Crystal, Space group, System, Theory, Result
Li2InAlSeS3, P1, -0.8% biaxial strain in the (001) plane, HSE, first-shell Li bond distance (max.) 2.547 Å; relative change in the (001) interplanar spacing 0.952 %
CsLiCu2Br4, I222, +1% uniaxial strain along [100], r²SCAN, first-shell Li bond distance (max.) 2.559 Å; mean ε_trans -0.362 %